ωB97X-D3(BJ) run on complex between the products Rh(CH3O)2F4 and HF of the gas-phase Rh(CH3O)F5 + CH3OH protolysis, doublet spin state (remark: spin-contaminated) finished: total Hirshfeld charge on the first reactant's atoms = -0.39 e, net spin population on the first reactant's atoms = 1.95
ωB97X-V run on pre-reaction complex of the gas-phase ligand exchange ReCl5 + SiH2I2 → ReCl4I + SiH2ClI, spin triplet finished: total Hirshfeld charge on the first reactant's atoms = -0.19 e, net spin population on the first reactant's atoms = 2.00